Formula	Space group	Case	Theory	Remark	Result
Sc-doped layered hexagonal AlN (12.5% of cation sites, layers held flat)	-	zero pressure, one Al42Sc6N48 SQS	r2SCAN+rVV10	-	average AIM (Bader) charge of Al 2.52 e; average AIM (Bader) charge of Sc 1.88 e; average AIM (Bader) charge of N -2.44 e
pristine InP(110) after adsorption of 2.0 HCl/nm²	-	1.47 nm^2 surface supercell	r2SCAN+rVV10	-	mean Bader charge per added chlorine atom bonded to 1 In -0.63 e; average Cl-In distance for added Cl with 1 bonded In neighbors 2.381 Å
one N atom replacing one O atom in amorphous In-Ga-Zn oxide (In:Ga:Zn atomic ratio 5:1:6)	-	original local environment of the O site: 2 Zn at 1.97 and 2.33 Å, 2 In at 2.05 and 2.12 Å	HISS	a learned potential made the glass; not checked against measurements, and a related check on crystals missed; a single hole may be bound too weakly; one site in one model	donor ionization energy (0/+) 1.22 eV; (-/0) thermodynamic transition level below the conduction band edge 0.96 eV; (0/+) thermodynamic transition level above the valence band edge 1.81 eV; acceptor ionization energy (-/0) 2.07 eV
scission of surface-bound CH2NH into surface-bound CH2 and NH on Co(0001)	-	-	rev-vdW-DF2	not checked against measurements	ΔE_rxn (species adsorbed separately) -0.39 eV
gold ad-atom on a free-standing GaSe sheet one layer thick	-	-	HSE06 hybrid DFT	not checked against measurements	binding energy of the free neutral atom to the sheet (positive if bound) 0.42 eV
a-In–Ga–Zn–O with cation ratio In:Ga:Zn = 3:1:1	-	O atom (bonded to 1 In, 1 Ga and 1 Zn; 1.50 Å from the defect) at interstitial H (charge -1; as a hydroxyl; nearest metals Zn at 2.5 Å, Ga at 2.5 Å, Zn at 2.5 Å, In at 2.6 Å and In at 2.8 Å)	r2SCAN meta-GGA	such values missed their lab check; a learned potential made the glass; it may ionize in a larger cell; metals trap two of the electrons, and in HSE06 such forms are almost never as stable as charge +1; includes a lasting rearrangement of the glass	¹⁷O NMR quadrupolar coupling parameter C_Q 4.11 MHz; EFG tensor asymmetry 0.75
the reaction BC* → B* + C* on Rh(211)	-	-	rev-vdW-DF2	this method missed its lab check	activation barrier relative to the adsorbed reactant 0.53 eV
H3O⁺-assisted hydrolysis of Si(OH)3–OSi(OH)F2 (a cluster mimicking SiO2) at the Si–O bond in water	-	3 added explicit waters, c(etchant) = 1 mol/L, along the associative path	r2SCAN-D4/SMD//B3LYP-D4	this method missed its lab check; probably too high, as the hydronium must stay beside the bond	Gibbs energy of activation at 25 °C taken as the largest increase from the reactants or any preceding minimum 82.1 kJ mol⁻¹; decadic logarithm of the Eyring–Polanyi rate per bond in s⁻¹ at 25 °C with etchant at 1 mol dm⁻³ -1.6
CoSi2 (cobalt disilicide)	#225	self-supporting film (orientation (111), thickness 0.61 nm), atomic layers: 6, termination: Si on Co (both surfaces), as-cut outer layer spacing: 0.77 Å, adsorbate: H (ordered, top surface), coverage: 8.2 atoms/nm²	RPBE on rescaled r2SCAN geometries	not checked against measurements	adsorption energy per H atom relative to ½ H2 (negative = bound, no ZPE) -0.18 eV
dissociation of adsorbed CH3NH2 into CH2NH2* and H* on Al-terminated RuAl(100)	-	-	rev-vdW-DF2	not checked against measurements; the program warned about an electronic state	ΔE_rxn (species adsorbed separately) 0.03 eV
O guest atoms at the symmetric (11-23)[1-100] tilt boundary of hcp Ru	-	1.21 solute atoms/nm²	r2SCAN meta-GGA	this method missed its lab check	ΔE_seg of the lowest-energy segregation site vs. the most stable bulk Ru site (negative = favourable) -1.72 eV
the reaction Ta(N(CH3)2)3* → Ta(N(CH3)2)2* + N(CH3)2* on Al-terminated Al3Ta(110)	-	-	RPBE//rev-vdW-DF2	this method puts whole depositions too far uphill	ΔE_rxn (species adsorbed separately) -0.28 eV